Computed values

the hafnium titanium germanide Hf2TiGe2 [P4/mbm, #127] was studied in HSE06 hybrid DFT (remark: doubtful: it includes the strain energy of another functional's geometry), where its energy of formation equals -0.76 eV per atom.